Computed values

Within r2SCAN, diffusion of the interstitial B along the Σ5 (310)[001] symmetric tilt grain boundary in θ-CuAl2 (remark: not checked against measurements; some host atoms leave their sites in the lowest form) is found to have an energy change on moving the defect from bulk CuAl2 to the boundary (negative if energetically favourable) of -0.32 eV.